AlIr₂O₆ (Pbcn) by r2SCAN → E_f -1.5 eV per atom
Ca₃BiTe₂ (P3̄m1) by r2SCAN+rVV10 → E_f -1.5 eV per atom
BaCu₂O₄ (Fmmm) by HSE06+D3 → E_f -1.2 eV per atom
Li₂Cd₅SiTe₈ (I4̄m2) by r2SCAN+rVV10 → E_f -0.5 eV per atom
TlS (Fm-3m) by r2SCAN → E_f -0.3 eV per atom; vs lab value: TlS (I4/mcm): formation enthalpy = -52.72 kJ/mol, or -0.2732 eV/atom (298 K)
CsCuGeTe3 (C2221) by r2SCAN+rVV10 → E_f -0.4 eV per atom
Pt₁₆Sn₁₆S₁₅ (R3) by r2SCAN → E_f -0.6 eV per atom
VO₂F (Pmm2) by r2SCAN+U → E_f -2.4 eV per atom